Calculated properties

Compound  Space group  Case  Method  Theoretical band gap [eV]
Sn₃Ge₃Se₂STe₃  Cm, monoclinic  -  PBE  0.2
AgCuAl₂(110) slab  P4mm, tetragonal  8.0 Å film  PBEsol  0.0
TaFe3  Fm-3m  -  r²SCAN+rVV10  0.0
SnGeS4  P2/m  -  HSE06  1.6